gallium phosphide GaP by DFT (PBEsol) => me* 0.31 mₑ; vs experiment: electron mass 0.25 m_e (n-type, cyclotron mass, B along [100], pulsed-field cyclotron resonance)
yttrium scandium indium nitride Y2Sc2InN5 (space group No. 139) by DFT (PBE) => me* 0.21 mₑ
LaYAlGaO6 (space group No. 146), -3% biaxial strain in the (0001) plane by DFT (PBE) => me* 3.01 mₑ
Sc2In3Al3N8 (space group Cmm2) by DFT-LDA => me* 0.28 mₑ
magnesium zinc chloride MgZnCl4 (space group No. 115), +2% uniaxial strain along [110] by rev-vdW-DF2 => me* 0.44 mₑ
Ge4S2SeTe (space group No. 6) by MS2 (remark: doubtful) => me* 0.30 mₑ
lead zirconium titanium oxide Pb3ZrTi2O9 (space group No. 65), at 6 GPa by r2SCAN meta-GGA => me* 0.73 mₑ
GeBi4Te7 (space group No. 164), +4.5% shear strain between [11-20] and [1-100] by DFT-LDA (remark: doubtful: the gap is so narrow that the bands may be inverted) => me* 0.11 mₑ; vs experiment: GeBi4Te7 (P-3m1): electron mass 0.27 m_e (conductivity mass, strongly degenerate n-type, reflectivity)
WMo3S7Se (space group No. 156), -1% biaxial strain in the (0001) plane by GFN1-xTB (tight binding) (remark: doubtful: it relaxed to a cell whose proportions differ from the given one's by over 8%) => me* 0.89 mₑ
gallium aluminum antimonide GaAl2Sb3 (space group No. 156) by revPBE+D3(BJ) => me* 0.07 mₑ
ScAlN2 (space group R-3m), +1% biaxial strain in the (0001) plane by DFT-LDA => me* 0.33 mₑ
BaSrHfSnO6 (space group No. 131), -4.5% biaxial strain in the (001) plane by DFT (PBEsol) => me* 0.38 mₑ